At the r²SCAN+D3(BJ) level, CdBr<sub>2</sub> (space group R-3m, No. 166) shows an effective mass of electrons of 0.29 m0.
At the r2SCAN level, Cd<sub>5</sub>ZnS<sub>4</sub>Te<sub>2</sub> (space group Pmm2, No. 25) shows an effective mass of electrons of 0.13 m0.
At the TASK level, MgCdI<sub>4</sub> (space group P2/m, No. 10) shows an effective mass of electrons of 0.48 m0.
According to HSE06, MgBeHg6S8 (space group F-43m) has an effective mass of electrons of 0.14 m0.
According to HISS, KNaCu2Te2 (space group P-3m1) has an effective mass of electrons of 0.18 m0.
According to r2SCAN, K<sub>3</sub>ScH<sub>4</sub>F<sub>2</sub> (space group P-1, No. 2) has an effective mass of electrons of 1.31 m0.
According to r2SCAN, BeZnSn<sub>2</sub>As<sub>4</sub> (space group I-42m, No. 121) has an effective mass of electrons of 0.13 m0.
At the LDA level, YSc2H3I6 (space group Cm) (remark: doubtful) shows an effective mass of electrons of 1.20 m0.
At the r2SCAN level, Au<sub>2</sub>SeCl<sub>2</sub> (space group P-1, No. 2) (remark: doubtful: the gap is so narrow that the bands may be inverted) shows an effective mass of electrons of 0.60 m0.
At the rVV10 level, a nanosheet of W<sub>2</sub>S<sub>3</sub>Te (space group C2/m, No. 12) (number of layers: 4) (remark: doubtful) shows an effective mass of electrons of 0.57 m0.
According to LDA, ZnAlGaSiAs4 (space group I-4) (remark: doubtful: the result may have an error that comes from the set-up or the analysis) has an effective mass of electrons of 0.12 m0.
According to LDA, KTl<sub>2</sub>Br<sub>3</sub> (space group Immm, No. 71) (remark: doubtful) has an effective mass of electrons of 0.66 m0.
At the LDA level, Ba<sub>2</sub>AuP (space group Fm-3m, No. 225) shows an effective mass of electrons of 0.11 m0.
At the HISS level, Al2NP (space group Cm) shows an effective mass of electrons of 0.39 m0.
According to HISS, In<sub>4</sub>GaP<sub>2</sub>As<sub>3</sub> (space group C2, No. 5) has an effective mass of electrons of 0.07 m0.
According to SCAN+rVV10, Be<sub>2</sub>SnSiP<sub>4</sub> (space group I-4, No. 82) has an effective mass of electrons of 0.32 m0.
At the LDA level, KZrF<sub>5</sub> (space group Immm, No. 71) (remark: doubtful) shows an effective mass of electrons of 2.62 m0.
According to r²SCAN+rVV10, Ge2SbAsF10 (space group P1) (remark: doubtful) has an effective mass of electrons of 1.17 m0.
According to PBEsol, AlInGa3P5 (space group Cm) (remark: doubtful) has an effective mass of electrons of 0.36 m0.
According to TPSS, PoSbBr (space group P3m1, No. 156) (remark: doubtful: the gap is so narrow that the bands may be inverted) has an effective mass of electrons of 0.10 m0.
According to r²SCAN+SOC, CuGa2AsSe2 (space group Cmc21) has an effective mass of electrons of 0.07 m0.
According to rev-vdW-DF2, InSbS (space group Pm, No. 6) has an effective mass of electrons of 0.35 m0.
According to PBEsol, YInSe<sub>2</sub> (space group R3m, No. 160) (remark: doubtful: the gap is so narrow that the bands may be inverted) has an effective mass of electrons of 0.36 m0.
According to r2SCAN, InSnI3 (space group R-3) (remark: doubtful) has an effective mass of electrons of 0.57 m0.